HSE run on beta-Ga2O3 (C2/m, #12), substitutional technetium impurity at the gallium site, at the Ga site with 6 O neighbors (average distance 2.00 Å), spin moment 3 μB in the +1 charge state and 2 μB in the 0 charge state (remark: such barriers missed their lab check, and real ones can be far lower) finished: classical capture barrier from the configuration-coordinate curves (electron capture at charge +1) = 0.01 eV, Marcus capture barrier (electron capture at charge +1) = 0.01 eV
ωB97M-V/SMD//B3LYP-D4 run on Si–C bond cleavage in the low-k organosilicate cluster model SiF3–CH3 by OH⁻ with N(CH3)4⁺ in aqueous solution, associative reaction path, 1 M etchant as a preformed complex, 3 added explicit waters (remark: this method missed its lab check) finished: gas-phase electronic part of the Gibbs energy barrier at 25 °C = 179.4 kJ/mol, continuum solvation part of the Gibbs energy barrier at 25 °C = -35.1 kJ/mol, zero-point part of the Gibbs energy barrier at 25 °C = -6.8 kJ/mol, thermal enthalpy part of the Gibbs energy barrier at 25 °C = -5.9 kJ/mol, entropic (-TΔS) part of the Gibbs energy barrier at 25 °C = 14.3 kJ/mol